DFT results

When the reaction Si-Si + H2O → Si-OH + H-Si of one molecule with one Si-Si bond in amorphous SiC:H dielectric whose H atomic fraction is 42% (represented by Si₄₀C₄₄H₆₀) (at one 2.31 Å bond picked as typical, with the attacked Si bonded to 1 H, 2 C and 1 Si, and the leaving Si to 2 C and 2 Si at angles of 103°, 113° and 114° to the bond, with the molecule beside it, before it reacts) is calculated with r2SCAN+rVV10 (remark: the glass is a bond-switching model), the distance from the attacked Si to the leaving Si is 2.31 Å, the distance from the attacked Si to the molecule's O is 3.27 Å, the distance from the molecule's O to the transferred H is 0.97 Å and the distance from the leaving Si to the transferred H is 5.37 Å.

When gaseous SnMe3Cl (name: chlorotrimethyltin) is calculated with ωB97M-V//ωB97X-D3(BJ), the Sn 5p share of the extra electron's orbital in the relaxed anion is 39 %, the Sn 5s share of the extra electron's orbital in the relaxed anion is 21 %, the Cl 3p share of the extra electron's orbital in the relaxed anion is 15 %, the C 2p share of the extra electron's orbital in the relaxed anion is 13 %, the H 1s share of the extra electron's orbital in the relaxed anion is 4 % and the root-mean-square radius of the extra electron's orbital in the relaxed anion is 2.2 Å.

When a Zn atom (bonded to 4 O; 3.85 Å from the defect) at an O vacancy holding one H (charge +1; as H on metal; the missing O was bonded to 4 Zn; nearest metals Zn at 1.7 Å, Zn at 2.1 Å, Zn at 2.7 Å, Zn at 2.7 Å and Ga at 3.2 Å) in amorphous Ga-Zn oxide (Ga:Zn = 1:5) is calculated with r²SCAN (remark: such values missed their lab check; a learned potential made the glass; the sign means little, as η is near 1), the quadrupole coupling C_Q of ⁶⁷Zn is -13.5 MHz and the field-gradient asymmetry η is 0.98.

We ran HSE06-D3(BJ)//r2SCAN+rVV10 on the reaction Ti* + 4 F* + 3 CH4(g) → Ti vacancy + TiF(CH3)3(g) + 3 HF(g) at a top Ti atom (originally bonded to 4 O and 2 F) on (101) facet of anatase TiO₂, fluorinated with 10.3 F per nm² (1.16 nm² slab cell) (remark: r2SCAN+rVV10 missed its lab check on which materials etch) and found that its overall reaction energy per atom removed is 10.04 eV.

We ran HISS on Irᵢ in corundum (Al₂O₃) (μ_tot(q = +2) = 1 μB, μ_tot(q = +1) = 0 μB) (remark: such values missed their lab check) and found that its emission width at 0 K (electron capture at charge +2) is 0.62 eV and its emission width at 0 K (hole capture at charge +1) is 0.67 eV.

We ran PBE0-D3(BJ)//ωB97X-D3(BJ) on the gas-phase dissociative ionization e⁻ + InCl(NH2)2 → InCl(NH2) + NH2⁺ + 2 e⁻ (remark: not checked against measurements) and found that its thermochemical threshold energy at 0 K is 13.94 eV.

When thermal atomic layer deposition of ruthenium on Ru(0001) from alternating pulses of Ru(p-cymene)(tmm) and N₂O (doses: 10 Pa for 2 s then 100 Pa for 10 s, with 5 s purges, cymene: p-cymene, tmm: trimethylenemethane) is calculated with a mean-field microkinetic model on optB88-vdW//rev-vdW-DF2 (worse than guessing on published processes) (remark: this model missed its lab check; the model has no sink for the precursor's carbon, so any that stays limits growth; no growth of Ru, with solid C favoured; that may be false, as this functional puts deposition too far uphill), the net Ru growth per cycle (100 °C) is 0.00 atoms/nm² and the net Ru growth per cycle (200 °C) is 0.00 atoms/nm².

When the reaction [C4H10O3P]* + Ru(PhEt)(Et-chd) → [C4H10O3P]Ru(PhEt)* + Et-chd (Ru(PhEt)(Et-chd) = (1-ethyl-1,4-cyclohexadiene)(ethylbenzene)ruthenium) at a full inhibitor layer of butylphosphonic acid (bound by BuPO3H2 + OH* → PC4H10O3* + H2O; 3.4 per nm²) on a-SiO₂ with a surface OH coverage of 4.1 per nm² (1.45 nm² slab cell, gas phase at 10 Pa) is calculated with transition-state theory on r2SCAN+rVV10 (remark: not checked against measurements; no saddle was found; one patch of a glass that a learned potential made; the products lie above the transition state; the slab has a lower form; with estimated vibrations), the log10 of the reaction probability per collision (250 °C) is -27.6.

We ran RPBE//rev-vdW-DF2 on the reaction Cu(cyclo[CCH2CH2CHCHCH2CH2CH])* → Cu* + cyclo[CCH2CH2CHCHCH2CH2CH]* on Al-terminated θ-CuAl2(001) (remark: this method puts whole depositions too far uphill; the surface itself rearranges) and found that its reaction energy (each species adsorbed separately) is -0.02 eV.

We ran GGA-PBEsol on W at the Σ11 (332)[1-10] symmetric tilt grain boundary in bcc Mo (one solute atom per 0.93 nm²) (remark: only its sign in r2SCAN was checked against measurements) and found that its Rice-Wang change in the work of separation per solute atom (negative if embrittling) (solute at its most stable site on either fracture surface) is 0.00 eV.

When the nearest metal to an H on metal at an O vacancy holding one H (charge -1; with two electrons trapped on metals) in amorphous In-Ga-Zn oxide (In:Ga:Zn = 1:3:6) is calculated with LAK ΔSCF on r2SCAN geometries (remark: not checked against measurements; a learned potential made the glass; some sites may ionize in a larger cell; some sites include a lasting rearrangement of the glass; most sites are probably less stable than at charge +1), the scatter (1σ) of the core-level Zn 2p binding-energy shift (over 4 sites where that is Zn) is 0.16 eV.

When a Ga atom (bonded to 4 O; 3.72 Å from the defect) at interstitial H (charge -1; as H on metal; nearest metals In at 1.9 Å, In at 2.0 Å, Zn at 2.2 Å, Ga at 3.2 Å and Zn at 3.3 Å) in low-density a-InGaZnO₄ (ρ = 5.53 g/cm³) is calculated with r²SCAN (remark: such values missed their lab check; a learned potential made the glass; usually not the lowest form at this charge), the quadrupole coupling C_Q of ⁷¹Ga is -20.5 MHz and the field-gradient asymmetry η is 0.89.